Simulation summary

## V_Si near the SiO2/Si0.75Ge0.25(110) interface (Si0.75Ge0.25 pseudomorphic to Si), z = 8.7 Å into Si0.75Ge0.25, with z = 0 at interface 1, site surrounded by 3 Ge and 1 Si nearest neighbours
HSE06 hybrid DFT results
remark: one site in one model; shallow levels aren't counted
stable charge with the Fermi level at the VBM of Si0.75Ge0.25: 0.00 e
stable charge with the Fermi level at the CBM of Si0.75Ge0.25: -2 e